DFT results

* triclinic LiSi$_6$N$_4$ (001) surface in P1, #1: DFT-r2SCAN (remark: may be polar) surface energy per unit area 1.7 J m⁻²
* rhombohedral Ra$_2$P$_2$S$_6$ (10-11) surface in R-3m, #166: r2SCAN+rVV10 (remark: perhaps lowered by a distortion) surface energy per unit area 0.3 J m⁻²
* cubic PtRb$_2$I$_6$ (511) surface: DFT-r2SCAN (remark: perhaps lowered by a distortion) surface energy per unit area 0.1 J m⁻²
* Mg3NiV4P16O48 in P2, (11-1) surface: r2SCAN+U (remark: may be polar) surface energy per unit area 0.9 J m⁻²
* tetragonal MoCaO$_4$ (100) surface in I4$_1$/amd, #141: DFT-r2SCAN surface energy per unit area 0.4 J m⁻²
* orthorhombic Al$_7$In$_3$Sb$_{10}$ (041) surface in C222, #21: r2SCAN+rVV10 surface energy per unit area 0.8 J m⁻²
* rhombohedral Ni$_4$ZnO$_8$ (01-15) surface in R-3m, #166: DFT-r2SCAN surface energy per unit area 1.0 J m⁻²
* rhombohedral Ni$_{18}$Ge$_7$Si$_2$ (02-21) surface in R3m, #160, without spin polarization: DFT-r2SCAN surface energy per unit area 1.9 J m⁻²